rhombohedral CuCd2Zn3O6 [R3] / DFT (LDA) / net magnetization 0.09 μB per atom
BaCaZnAs2 [Cmc21] / MACE-MPA-0+D3(BJ) (machine-learned potential) / B_0 52 GPa
tetragonal LaIrSn3 [I4mm] / vdW-DF-C09 / cell volume per atom 25.1 Å3/atom
triclinic Hf2Sn2Te5S3 [P1] / r2SCAN+D3(BJ) / cell volume per atom 30.1 Å3/atom
monoclinic Mg2Cd [C2/c] / WC / computed band gap 0.00 eV
hexagonal LaFBr2 [P6_3/mmc], uniaxial ε_[11-20] = +1.5%, ε_⊥ = 0 / rVV10 (remark: without LO-TO splitting) / top zone-centre optical mode 293 cm⁻¹
rhombohedral CdSe [R3m] / DFT-r2SCAN / lowest Γ-point phonon frequency excluding acoustic modes (imaginary reported as negative) 21.32 cm⁻¹
orthorhombic InGa2N2As [Imm2], +0.75% biaxial strain parallel to (001) / MS-PBEl / cell volume per atom 16.3 Å3/atom
ThCr2Si2-type LaNi2As2, biaxially strained by +1.5% in the (001) plane, cell otherwise fixed / PET-MAD-S 1.6 (machine-learned potential) (remark: without LO-TO splitting) / top zone-centre optical mode 221 cm⁻¹
cubic LaAlCl6 [Fm-3m] / PBEsol+SOC / enthalpy of formation -1.88 eV/atom
rhombohedral In5Ga2Sb3As4 [R3m], uniaxially strained by -3.6% along [0001] / DFT-PBEsol / strain-induced change in total energy 9.999 meV atom⁻¹ / tension-positive uniaxial stress -2.990 GPa
monoclinic Ga3Al2As3P2 [Cm], +1.5% [001]/[010] shear strain / GW (G0W0@PBEsol) / computed band gap 1.83 eV
tetragonal Cu2InGaSe4 [I-42m], in the unit cell of Cu2InGaS4 / DFT-r2SCAN / mean nearest-neighbour (NN) spacing 2.315 angstrom / mean distance d_avg of the 4 nearest atoms from the Se site 2.348 angstrom
KCuCl2 [R-3m], +1% biaxial strain in the (0001) plane / DFT-r2SCAN (remark: without LO-TO splitting) / top zone-centre optical mode 410 cm⁻¹
tetragonal TiRu2P2 [I4/mmm], in the unit cell of ScRu2P2 / DFT-PBEsol / (ρλ)_c 9.654 10⁻¹⁶ Ω m²
ScZnAlO4 [R3m], -1.2% uniaxial strain along [0001] / DD-RSH-CAM / computed band gap 6.63 eV
rhombohedral Mg3AlGaSe6 [R3m] / MACE-MPA-0 (machine-learned potential) (remark: without LO-TO splitting) / top zone-centre optical mode 332 cm⁻¹
LiCaCoH6 [F-43m], -2% biaxial strain in the (110) plane / DFT-HSE06 / computed band gap 4.38 eV
SrGa2Se2Te2 [Cccm] / DFT-PBEsol / B_0 30 GPa
Rb2NaAlF6 [Fm-3m], on the lattice of K2NaAlF6 / HSE06@PBE / computed E_g^dir 10.02 eV
orthorhombic Hf2O [Pnnm] / DFT-r2SCAN / cell parameter along the c axis 3.157 angstrom / calculated density 13.55 g/cm^3 / mean nearest-neighbour (NN) spacing 2.262 angstrom / mean interatomic distance between hafnium and its 3 nearest neighbouring atoms 2.268 angstrom
tetragonal Rb2ZrCl4Br2 [I4/mmm] / DFT-r2SCAN / enthalpy of formation -2.19 eV/atom
InAl3P4 [P3m1], +2.25% shear strain between [0001] and [1-100] / DFT-r2SCAN / mean nearest-neighbour (NN) spacing 2.391 angstrom / smallest first-neighbour distance of indium 2.483 angstrom / distance from In to its farthest first-shell neighbor 2.555 angstrom
rhombohedral Mg2HgZnTe4 [R3m] / DFT-r2SCAN / cell volume per atom 32.9 Å3/atom
orthorhombic GaAl5P3Bi3 [Pmm2] / PET-OMAD-S (machine-learned potential) / B_0 57 GPa
PtPd [P-6m2] / DFT-PBEsol / cell volume per atom 14.8 Å3/atom
HfTi2N2 [Immm], at 5 GPa / DFT-HSE06 (remark: without LO-TO splitting) / top zone-centre optical mode 652 cm⁻¹
trigonal Zr2TiHfN4 [P3m1] / DFT-HSE06 / enthalpy of formation -1.73 eV/atom
ZrSn3S7Se [P3m1], +2.25% shear strain between [11-20] and [1-100] / DFT (LDA) / computed E_g^dir 0.978 eV
Ti2AlN MAX phase, +1% biaxial strain parallel to (0001) / DFT-r2SCAN (remark: without LO-TO splitting) / top zone-centre optical mode 587 cm⁻¹
rhombohedral NbAgCo3Ni [R3m], +1.5% biaxial strain parallel to (0001) / MS0 / DOS near E_F (about ±0.2 eV) 0.596 states/eV per atom / electron spin polarization in an energy window around E_F -2.54 % / largest on-site spin moment 1.426 μ_B
tetragonal Ti2NbMg [P4/mmm] / SOGGA11 / DOS near E_F (about ±0.2 eV) 1.348 states/eV per atom / mean Fermi velocity ⟨v_F⟩ 2.410 10⁵ m/s